DFT results

r2SCAN+D3(BJ) gives ordered Nb3Se1.5S0.5 (Amm2) an average distance between S and its 5 nearest neighbours of 2.573 Å. r²SCAN gives ordered YAgTe1.5S0.5 (Cm) an average distance between S and its 5 nearest neighbours of 2.787 Å and an average distance between Te and its 5 nearest neighbours of 2.988 Å. r2SCAN+D3(BJ) predicts that Ta3TeS (Cmcm) has an average distance between S and its 5 nearest neighbours of 2.554 Å. HSE06 gives Ge2Mg2SeS2Te (Cm) an average distance between S and its 5 nearest neighbours of 2.652 Å and an average distance between Se and its 5 nearest neighbours of 2.758 Å.